{"compound": "Ag1 In6 Sn2", "space_group": "C2/m, no. 12", "method": "DFT (r2SCAN)", "imaginary dielectric function ε_2 (interband only) at 0.5 eV": 180, "imaginary dielectric function ε_2 (interband only) at 0.75 eV": 111, "imaginary dielectric function ε_2 (interband only) at 1 eV": 68, "imaginary dielectric function ε_2 (interband only) at 1.25 eV": 48, "imaginary dielectric function ε_2 (interband only) at 1.5 eV": 35, "imaginary dielectric function ε_2 (interband only) at 2 eV": 22}
{"compound": "Ag1 Cd1 Na1 S2", "space_group": "P3m1, no. 156", "method": "r2SCAN + spin-orbit coupling", "r²SCAN energy gap with spin-orbit interaction [eV]": 0.29}
{"compound": "K3Cr4O12(PO4)", "space_group": "Cc", "method": "hybrid DFT (HSE06)", "computed bandgap [eV]": 4.4}
{"compound": "Eu1 Zn1", "space_group": "Pm-3m, no. 221", "method": "DFT (r2SCAN)", "Eu 5d PDOS at E_F (states/eV/Eu atom)": 0.62, "Eu 4f PDOS at E_F (states/eV/Eu atom)": 0.51, "Zn 3d PDOS at E_F (states/eV/Zn atom)": 0.006}
{"compound": "Co1 Cr1 Ga2 Rh4", "space_group": "P4/mmm, no. 123", "method": "DFT (r2SCAN)", "Cr local moment [μ_B]": 2.45, "Co local moment [μ_B]": 2.05, "Rh local moment [μ_B]": 0.20}
{"compound": "Ga1 Rh1 Sc1", "space_group": "Pnma, no. 62", "method": "DFT (r2SCAN)", "unscreened Drude plasma energy [eV]": 3.38, "lowest principal unscreened plasma frequency [eV]": 2.76, "lowest bulk plasmon energy [eV]": 14.60, "total solar absorptance of an opaque surface [%]": 45, "luminous transmittance T_lum for a 10 nm thin film [%]": 24, "energy width ΔE of the hyperbolic window [eV]": 0.00}
{"compound": "ordered Ba0.5Sr0.5Pd2Sn", "space_group": "P-6m2, no. 187", "method": "DFT (r2SCAN)", "avg. Bader vol. (Ba) [Å^3]": 29.0, "avg. Bader vol. (Sr) [Å^3]": 20.4, "avg. Bader vol. (Pd) [Å^3]": 24.3, "avg. Bader vol. (Sn) [Å^3]": 26.7}
{"compound": "C5H9Br4FeN2", "space_group": "P21, no. 4", "method": "r2SCAN+rVV10", "energy above the ground-state hull [meV per atom]": 167, "cohesive energy per atom [eV/atom]": 4.10, "ρ_calc [g/cm³]": 2.58}